Calculated properties

Formula; Space group; System; Functional; Result
TaNb5N6; C2/m; +1% biaxial strain in the (001) plane; PBEsol; "distance from nitrogen to the furthest atom in its first coordination sphere 2.281 angstrom; out-of-plane strain normal to (001) -0.743 %"
BaSiN2; Cmce; -1% uniaxial strain along [010]; PBE; "distance from nitrogen to the furthest atom in its first coordination sphere 1.790 angstrom; mean transverse strain ε_trans 0.208 %"
ordered Sc0.875In0.125N; P2/m; -1.5% biaxial strain in the (001) plane; PBE; "distance from nitrogen to the furthest atom in its first coordination sphere 2.323 angstrom; out-of-plane strain normal to (001) 0.670 %"
Sc4In3N7; C2/m; -1% uniaxial strain along [010]; PBE; "distance from nitrogen to the furthest atom in its first coordination sphere 2.370 angstrom; mean transverse strain ε_trans 0.296 %"
ZrWMo2N4; P2/m; -1% biaxial strain in the (010) plane; PBEsol; "distance from nitrogen to the furthest atom in its first coordination sphere 2.241 angstrom; out-of-plane strain normal to (010) 0.861 %"
YSc4InN6; Cm; -1.5% uniaxial strain along [010]; r2SCAN; "distance from nitrogen to the furthest atom in its first coordination sphere 2.438 angstrom; mean transverse strain ε_trans 0.378 %"
AlGaNSb; Pc; +1.5% uniaxial strain along [001]; PBE; "distance from nitrogen to the furthest atom in its first coordination sphere 2.185 angstrom; mean transverse strain ε_trans -0.253 %"
ordered Sc0.75In0.25N; C2/m; +0.75% uniaxial strain along [001]; PBE; "distance from nitrogen to the furthest atom in its first coordination sphere 2.344 angstrom; mean transverse strain ε_trans -0.143 %"
ordered Si2.5Ge0.5N4; Pm; +3% biaxial strain in the (001) plane; PBE; "distance from nitrogen to the furthest atom in its first coordination sphere 1.868 angstrom; out-of-plane strain normal to (001) -2.155 %"
Y6ScAlN8; C2/m; -0.5% biaxial strain in the (001) plane; PBEsol; "distance from nitrogen to the furthest atom in its first coordination sphere 2.418 angstrom; out-of-plane strain normal to (001) 0.302 %"
HfWMo2N4; P2/m; at 8 GPa; PBE; "distance from nitrogen to the furthest atom in its first coordination sphere 2.226 angstrom; volume change -2.327 %"
HfTiN; Cmmm; -1% uniaxial strain along [100]; r2SCAN; "distance from nitrogen to the furthest atom in its first coordination sphere 2.222 angstrom; mean transverse strain ε_trans 0.188 %"